crystal & space group & case & theory & remark & average electron effective mass [m_e] \\
\hline
GaInSTe & Pm, no. 6 & biaxial ε$_{∥}$ = +1.6%, (001) plane & DFT-r2SCAN & doubtful: the k-points may have missed a band edge, or a crossing of bands & 0.39 \\
Al$_{2}$LuLaO$_{6}$ & Pmma, no. 51 & ε$_{biax}$ = -3.6% in the (010) plane, all other strains zero & DFT-PBE & - & 0.72 \\
Sc2AlGaO6 & Cm & at 8 GPa & DFT-PBEsol & - & 0.62 \\
TiSn2S6 & P-3m1 & -0.8% biaxial strain in the (0001) plane & PBE+D3(BJ) & - & 0.94 \\
LuRbF$_{4}$ & R-3m, no. 166 & - & DFT-PBE & - & 0.50 \\
ZrHfMg$_{2}$O$_{6}$ & P4/mmm, no. 123 & - & DFT-PBE & - & 0.24 \\
Sr2AlNbO6 & P4/mmm & -3% biaxial strain in the (100) plane & rSCAN & doubtful & 0.42 \\
Al$_{5}$As$_{2}$Sb$_{3}$ & R3m, no. 160 & in the unit cell of Ga$_{5}$As$_{2}$Sb$_{3}$ & DFT-PBE & - & 0.09 \\
HfZrPb$_{2}$Se$_{6}$ & Cm, no. 8 & - & DFT-PBEsol & doubtful & 0.55 \\
CdZnGeSiO$_{6}$ & R3, no. 146 & - & r2SCAN+rVV10 & - & 0.28 \\
Zn$_{2}$CdMg$_{2}$O$_{5}$ & R3m, no. 160 & uniaxial strain ε = -1.5% along [0001] & DFT-PBEsol & - & 0.19 \\
sulvanite VCu$_{3}$S$_{4}$ & P-43m, no. 215 & - & DFT-PBEsol & - & 1.66 \\
HfGeSi$_{2}$O$_{8}$ & Pm, no. 6 & - & DFT-PBEsol & - & 0.51 \\
SnSiO$_{4}$ & C2, no. 5 & - & DFT-PBE & - & 0.70 \\
Ga$_{2}$AlScN$_{4}$ & R3m, no. 160 & - & PBE+rVV10L & - & 0.37 \\
SnSSe & - & ultrathin sheet & DFT-PBEsol & doubtful & 0.33 \\
LaScO3 & C2/m & -1.5% biaxial strain in the (100) plane & DFT-r2SCAN & - & 1.02 \\
chalcopyrite LiGaTe2 & I-42d & - & DFT-PBEsol & - & 0.22 \\
monoclinic indium digermanate & - & - & DFT-PBE & - & 0.23 \\
GePS$_{3}$ & Pc, no. 7 & in the unit cell of SnPS$_{3}$ & r2SCAN+rVV10 & - & 0.79 \\
Tl$_{3}$AsS$_{3}$ & R3m, no. 160 & 1.5 GPa & DFT-PBEsol & - & 0.25 \\
SnTiHf$_{2}$O$_{8}$ & Immm, no. 71 & uniaxial strain ε = +1.5% along [010] & DFT-PBEsol & - & 0.71 \\
HgCd$_{4}$S$_{5}$ & I-4m2, no. 119 & under +3% shear between [100] and [001] & DFT-PBE & - & 0.09 \\
HgCuAgI$_{4}$ & P222, no. 16 & - & GFN1-xTB (tight binding) & doubtful & 0.27 \\